{"compound": "gaseous AlBrI", "system": "name: bromoiodoaluminium", "method": "ωB97X-D3(BJ)", "ZPE correction [eV]": 0.054}
{"compound": "bare Si(100), with buckled dimers (p(2×2))", "system": "O atom (bonded to H and C) of intact adsorbed EtCOOH, coverage 0.85 per nm²", "method": "HSE06 ΔSCF on r²SCAN+rVV10 geometries", "O 1s core-level binding energy (CLBE, from the surface's pre-adsorption vacuum level, aligned to one measured peak) [eV]": 537.13}
{"compound": "O(2×1)/Mo(110) with threefold-hollow adsorption at θ_O = 0.5", "system": "surface Mo atom (bonded to 2 O and 10 Mo, and to O and N of the adsorbate; 0.9 Å below the adsorbate-free surface's top heavy atom) beside intact adsorbed N2O, at a coverage of 0.89/nm²", "method": "r²SCAN on r²SCAN+rVV10 geometries", "remark": "at best metastable, as a reacted form is lower", "ground-state partial charge on Mo from Bader analysis [e]": 0.93, "final-state partial charge on Mo from Bader analysis, including the charge of the core hole [e]": 0.47}
{"compound": "polar orthorhombic (Pca21) Hf0.5Zr0.5O2 with In on 12.5% of the cation sites and compensating vacancies on 3.12% of the O sites", "system": "stress-free, one quasi-random Hf14Zr14In4O62 cell, single domain, axis 1 the long one and 3 along the polarization as counted from fluorite", "method": "DFT-HSE06", "remark": "not checked against measurements", "piezoelectric coefficient e31 [C/m2]": -1.36, "piezoelectric coefficient e32 [C/m2]": -1.37, "piezoelectric coefficient e15 [C/m2]": -0.08, "piezoelectric coefficient e24 [C/m2]": 0.51}
{"compound": "the aqueous cleavage of the Si-O bond of Si(OSiH3)F2-OSiH3 (a cluster model of SiO2) by acid hydrolysis with H3O⁺", "system": "3 further explicit waters, etchant at 1 mol/L, associative path", "method": "ωB97M-V/SMD//B3LYP-D4", "remark": "this method missed its lab check; probably too high, as the hydronium must stay beside the bond", "gas-phase electronic term ΔE‡_gas of the Gibbs energy of activation at 25 °C [kJ mol⁻¹]": 38.5, "continuum solvation contribution to ΔG‡ at 25 °C [kJ mol⁻¹]": -28.3, "zero-point component ΔE_ZPE of the Gibbs activation energy at 25 °C [kJ mol⁻¹]": 4.2, "thermal enthalpy correction to ΔG‡ (excluding ZPE) at 25 °C [kJ mol⁻¹]": -6.8, "−TΔS‡ at 25 °C [kJ mol⁻¹]": 71.6}
{"compound": "RuAl (ruthenium monoaluminide)", "space_group": "Pm-3m, No. 221", "system": "randomly distributed H interstitials, concentration of 11.8 per 100 host sites, no thermal vibrations, isotropic average", "method": "PBEsol + Kubo-Greenwood", "remark": "not checked against measurements", "ρ_res [micro-ohm cm]": 8.5, "ratio of residual resistivity ρ0 to defect content [μΩ cm per % of sites]": 0.72}
{"compound": "vacuum-separated HfO2 (011) slab containing 8 cation planes and constructed from the non-centrosymmetric orthorhombic structure (space group Pca2_1)", "system": "c-axis polarization, 1 HF added to each side of the slab, in-plane cell area 37 Å²", "method": "r²SCAN+rVV10", "remark": "not checked against measurements; it may have no barrier to the lower form; only metastable", "ECoN in cation layer 1 (numbered from the positive face of the polarization)": 5.7, "ECoN in cation layer 2 (numbered from the positive face of the polarization)": 6.9, "ECoN in cation layer 3 (numbered from the positive face of the polarization)": 6.4, "ECoN in cation layer 4 (numbered from the positive face of the polarization)": 6.5, "ECoN in cation layer 5 (numbered from the positive face of the polarization)": 6.4, "ECoN in cation layer 6 (numbered from the positive face of the polarization)": 6.6}
{"compound": "perovskite SrZrO3 with 4 Ba for Sr in 8 formula units", "system": "one quasi-random cell, stress-free, space group Pmm2", "method": "DFT-PBEsol", "remark": "not checked against measurements", "lowest optical phonon frequency at q = 0 (40-atom cell, no non-analytic correction) [cm^-1]": 27, "maximum optical phonon frequency at Γ (40-atom cell, LO–TO splitting neglected) [cm^-1]": 784}
{"compound": "adsorbed Al cluster of size n = 4 on Ag(111)", "system": "before reaction with the surface", "method": "r²SCAN+rVV10", "remark": "this method missed its lab check", "energy of the heaped or upright form less the flat-lying form [eV]": 0.61}
{"compound": "low-density amorphous structure of InGaZnO4 at 5.53 grams per cubic centimetre", "system": "O atom (bonded to 2 In and 1 Zn; 2.80 Å from the defect) at interstitial H (charge -1; as a hydroxyl; nearest metals Ga at 2.2 Å, Zn at 2.4 Å, In at 2.7 Å, Ga at 2.8 Å and Zn at 2.9 Å)", "method": "DFT-r2SCAN", "remark": "such values missed their lab check; a learned potential made the glass; metals trap two of the electrons, and in HSE06 such forms are almost never as stable as charge +1; includes a lasting rearrangement of the glass", "¹⁷O quadrupole coupling constant (C_Q) [MHz]": 4.43, "η (EFG)": 0.11}
{"compound": "amorphous TiO2 with 4.1 OH per nm²", "system": "reaction Ru(tmm)(CO)3 → Ru(tmm)(CO)2* + CO (Ru(tmm)(CO)3 = tricarbonyl(trimethylenemethane)ruthenium) at a full inhibitor layer of 3-hexyne (bound by hexyne + H* → C6H11*; 2.7 per nm²), 1.46 nm² cell, gas at 10 Pa", "method": "transition-state theory on optB88-vdW//r²SCAN+rVV10", "remark": "not checked against measurements; no saddle was found; one patch of a glass that a learned potential made; the products lie above the transition state; with estimated vibrations", "decadic logarithm of the reaction probability per incident molecule at 250 °C": -21.6}
{"compound": "YF3(010)", "system": "ligand transfer F* + Hhfac → hfac* + HF, which hands hfac to a top Y atom (originally bonded to 8 F), 1.66 nm² cell", "method": "HSE06-D3(BJ)//r²SCAN+rVV10", "remark": "r2SCAN+rVV10 missed its lab check on barriers", "activation energy from the adsorbed state [eV]": 0.63, "transition-state energy relative to the separated reactants [eV]": -0.38, "reverse barrier from the adsorbed products [eV]": 0.16}
{"compound": "TiN (titanium(III) nitride)", "space_group": "Fm-3m, No. 225", "system": "unsupported Ø 0.63 nm nanowire with [111] axial orientation, made, 24-atom Ti12N12 repeat unit", "method": "RPBE on rescaled r²SCAN geometries", "remark": "not checked against measurements", "formation energy per atom relative to the parent bulk crystal at 0 K [eV/atom]": 0.965, "excess energy per unit nominal surface area at 0 K [J m⁻²]": 2.51}
{"compound": "two-atom system of uncharged Cu and Zr in free space", "system": "most stable electronic state found", "method": "scalar-relativistic r²SCAN", "E(next) − E(lowest) for the electron configurations found at R = 2.2 Å [eV]": 0.02}
{"compound": "V_O defect in the interface region of a-Al2O3 on a-In3GaZn2O8", "system": "0.6 Å into the amorphous In3GaZn2O8 from interface 2, total charge 0, reaction: the O vacancy + H2 → 2 H on its cations", "method": "r²SCAN + harmonic transition-state theory", "remark": "one path at one site in one model; more than one step, with one saddle converged; a lower spin state wasn't relaxed; only H's modes are counted; no tunnelling; not checked against measurements", "forward H/D kinetic isotope effect at 125 °C": 3.1, "forward H/D kinetic isotope effect at 400 °C": 2.4}
{"compound": "amorphous In-Ga-Zn oxide (In:Ga:Zn = 3:2:1)", "system": "In atom (neighbours O at 2.09, 2.09, 2.13, 2.13 and 2.38 Å; nearest metal Ga at 3.03 Å; 2.26 Å from the defect) at an O vacancy (charge +1; the missing O was bonded to 3 In and 1 Ga; nearest metals In at 1.9 Å, In at 2.3 Å, In at 2.5 Å, Ga at 2.8 Å and In at 3.8 Å)", "method": "HSE06 on r²SCAN geometries", "remark": "not checked against measurements; a learned potential made the glass; it may ionize in a larger cell; this method's Ga and In couplings were 30 to 70% too small in two measured radicals; the isotropic part lacks core polarization; this form is never the stable one in HSE06", "¹¹⁵In isotropic hyperfine coupling constant [MHz]": 620, "smallest-magnitude principal value of the ¹¹⁵In hyperfine tensor [MHz]": 602, "middle eigenvalue of the In-115 hyperfine matrix (ordered by magnitude) [MHz]": 602, "largest-magnitude principal value of the ¹¹⁵In hyperfine tensor [MHz]": 656}
{"compound": "a-SiO2 (4.1 OH/nm²)", "system": "band of the symmetric C-H stretch of CH3 bonded to Si (2 modes per cell) at the reacting site after the step O-H* + SiMe3(NMe2) → O-SiMe2(NMe2)* + CH4, 1.5 nm² supercell", "method": "DFT-PBEsol", "remark": "one small patch, and a learned potential made the glass; the product may have lower forms", "mean bond length ⟨r⟩ of the stretching bonds [Å]": 1.104}
{"compound": "reaction Al(CH3)3(g) + CoCl2(g) → CoAl(s) + 1/2 C2H6(g) + 2 CH3Cl(g)", "method": "ωB97M(2) with measured sublimation enthalpies and rev-vdW-DF2's formation energy of the solid", "remark": "the same calculation in ωB97M-V missed its lab check", "change in enthalpy on reaction, ΔH, at 298 K [eV]": -1.64}
{"compound": "amorphous Si3N4 with 4.3 NH2 and 4.3 NH per nm²", "system": "reaction N-H* + SiH4 → N-SiH3* + H2, 1.16 nm² cell", "method": "r²SCAN+rVV10", "remark": "this method missed its lab check on barriers; its edge-sharing tetrahedra may be unusually reactive; one patch of a glass that a learned potential made; the saddle may be that of another motion; the slab has a lower form", "activation barrier from the adsorbed state [eV]": 1.46, "transition-state energy relative to the separated reactants [eV]": 1.09}
{"compound": "single Cu adatom at an A-type step on Cu(111) with Sb in every other edge site", "method": "transition-state theory on r²SCAN+rVV10", "remark": "this method missed its lab check on barriers; the adatom is metastable, as it's lower once it enters or rearranges the surface; the added element's arrangement is assumed", "per-path rate constant for interlayer hopping down the step at 25 °C [s⁻¹]": 0.00016, "per-path rate constant for interlayer hopping down the step at 100 °C [s⁻¹]": 0.30, "per-path rate constant for interlayer hopping down the step at 250 °C [s⁻¹]": 1500, "per-path rate constant for interlayer hopping down the step at 400 °C [s⁻¹]": 180000}
{"compound": "amorphous In-Ga-Zn-O (In:Ga:Zn = 4:1:1)", "system": "O atom (bonded to 3 In and 1 Ga; 3.37 Å from the defect) at an O vacancy (charge +2; the missing O was bonded to 3 In and 1 Zn; nearest metals In at 2.4 Å, In at 2.4 Å, In at 2.5 Å, Zn at 2.5 Å and Zn at 3.2 Å)", "method": "DFT-r2SCAN", "remark": "such values missed their lab check; a learned potential made the glass", "¹⁷O quadrupole coupling constant (C_Q) [MHz]": 2.41, "η (EFG)": 0.64}
{"compound": "Ru(tmm)(CO)* → Ru(CO)* + tmm* on the Ru(10-15) surface", "system": "tmm: trimethylenemethane", "method": "harmonic transition-state theory on optB88-vdW//rev-vdW-DF2", "remark": "the same calculation in rev-vdW-DF2 missed its lab check on barriers", "log10(k1/s⁻¹), forward step, T = 200 °C": 5.7, "log10(k1/s⁻¹), forward step, T = 300 °C": 7.1, "log10(k1/s⁻¹), forward step, T = 400 °C": 8.1, "log10(k_rev/s⁻¹) at 300 °C, per site at unit coverages": 7.0}
{"compound": "amorphous oxide of Ga and Zn in the atomic ratio 1:1", "system": "Ga atom (bonded to 4 O; 3.63 Å from the defect) at interstitial H (charge -1; as a hydroxyl; nearest metals Ga at 2.4 Å, Zn at 2.4 Å, Zn at 2.7 Å, Zn at 3.1 Å and Zn at 3.2 Å)", "method": "HSE06 on r²SCAN geometries", "remark": "such values missed their lab check; a learned potential made the glass; metals trap two of the electrons, and in HSE06 such forms are almost never as stable as charge +1; includes a lasting rearrangement of the glass", "C_Q(⁷¹Ga) [MHz]": 17.0}
{"compound": "reaction [Ni(H2O)6]²⁺ + C3H3NS ⇌ [Ni(C3H3NS)(H2O)5]²⁺ + H2O in aqueous solution", "system": "ligand, in any protonation state: thiazole", "method": "ωB97M-V/C-PCM//B3LYP-D4 with no outer waters", "remark": "the same calculation in ωB97M-V/SMD missed its lab check", "log10 of the complex formation constant at 25 °C": 3.5}
{"compound": "amorphous In-Ga-Zn-O (In:Ga:Zn = 1:1:2)", "system": "In atom (bonded to 6 O; 2.35 Å from the defect) at an O vacancy holding one H (charge +1; as H on metal; the missing O was bonded to 3 In and 1 Zn; nearest metals Zn at 1.9 Å, In at 2.2 Å, In at 2.3 Å, In at 2.7 Å and Zn at 3.6 Å)", "method": "HSE06 on r²SCAN geometries", "remark": "such values missed their lab check, which had only other elements; a learned potential made the glass; includes a lasting rearrangement of the glass", "C_Q (e²qQ/h) of ¹¹⁵In [MHz]": -195}
{"compound": "hydroxylated α-Al2O3(0001) surface (15.3 bridging OH nm⁻²)", "system": "reaction O-AlMeCl* + H2O → O-AlCl(OH)* + CH4 (co-reactant's ligand exchange; following O-H* + AlMe2Cl → O-AlMeCl* + CH4; the grafted Al is bonded to one O and two OH of the surface), surface cell area 1.37 nm²", "method": "RPBE//r²SCAN+rVV10", "remark": "not checked against measurements", "E_ads before reaction (negative = bound) [eV]": -0.24, "energy change on going from the separated reactants to the separated products [eV]": -1.78, "reaction energy ΔE, separated reactants → adsorbed products (before desorption) [eV]": -1.70, "energy cost of desorbing the gaseous product from the surface [eV]": -0.08}
{"compound": "the asymmetric 70° grain boundary (1 -1 0)/(5 -1 -12) in C11b MoSi2", "method": "LAK + Landauer transport", "remark": "the same calculation in r2SCAN missed its lab check on pure metals' clean boundaries; sensitive to the cell, as the crystal has few channels", "area-specific resistance [fΩ m²]": 14.4, "electron reflection coefficient R (mean), (1 -1 0) side incidence [%]": 58.9, "electron reflection coefficient R (mean), (5 -1 -12) side incidence [%]": 64.5, "Landauer–Büttiker conductance per unit area [×10¹⁵ S/m²]": 0.04283}
{"compound": "clean (110) facet of W", "system": "reaction Hf(MeCp)2Me(OMe) → C14H19HfO* + H* (by C-H scission; Hf(MeCp)2Me(OMe) = methoxo(methyl)bis(methylcyclopentadienyl)hafnium) at a full inhibitor layer of butanal (bound by butanal → C4H7O* + ½ H2; 4.0 per nm²), in-plane cell area 1.48 nm², pressure of the gas 10 Pa", "method": "transition-state theory on rev-vdW-DF2//r²SCAN+rVV10", "remark": "not checked against measurements; a product has no bond to the surface, and might desorb; with estimated vibrations", "lg(k_rev/s⁻¹), T = 250 °C": 4.8}
{"compound": "hydrogen-free a-SiOC containing 9 at.% carbon (Si42C10O64 cell)", "system": "reaction Si-O + H2O → Si-OH + H-O of one molecule with one Si-O bond, one bond selected for low TS and product energies, r = 1.68 Å, CN(attacked Si) = 3 O + 1 C, CN(leaving O) = 2 Si, angle at the leaving atom 125°", "method": "r²SCAN on r²SCAN+rVV10 geometries", "remark": "barely checked against measurements; the glass is a bond-switching model; probably about 0.2 eV too low, to judge by coupled cluster on molecules", "TS energy (relative to the isolated molecule and bare glass) [eV]": -0.01, "activation energy relative to the molecule's lowest-energy state next to the bond [eV]": 0.36}
{"compound": "4H-carborundum", "space_group": "P63mc, No. 186", "system": "complex formed by a N interstitial defect and a N interstitial defect, 4H, q = 0, C site (4 × Si at 1.89 Å)", "method": "DFT-r2SCAN", "atoms-in-molecules (AIM) charge of one carbon atom 3.4 Å from the defect's center [e]": -2.74, "atoms-in-molecules (AIM) charge of one carbon atom 3.5 Å from the defect's center [e]": -2.75, "atoms-in-molecules (AIM) charge of one carbon atom 4.9 Å from the defect's center [e]": -2.76}
{"compound": "amorphous In-Ga-Zn-O (In:Ga:Zn = 1:3:2)", "system": "Zn atom (bonded to 4 O; 3.61 Å from the defect) at an O vacancy holding one H (charge -1; as H on metal; the missing O was bonded to 1 In, 1 Ga and 2 Zn; nearest metals Ga at 1.5 Å, Zn at 1.9 Å, Zn at 2.6 Å, In at 2.7 Å and Ga at 3.6 Å)", "method": "HSE06 on r²SCAN geometries", "remark": "such values missed their lab check; a learned potential made the glass; it may ionize in a larger cell; metals trap two of the electrons, and in HSE06 such forms are almost never as stable as charge +1", "⁶⁷Zn quadrupole coupling constant (C_Q) [MHz]": -23.3}
{"compound": "Al adatom on Al/Pt-terminated fluorite PtAl2(110)", "system": "non-reconstructed surface", "method": "DFT-PBEsol", "remark": "the same calculation in r2SCAN missed its lab check on pure metals' adatoms; this ideal face wouldn't be stable in equilibrium", "migration barrier parallel to [-110] [eV]": 0.80, "energy barrier to migration at right angles to [-110] [eV]": 1.66}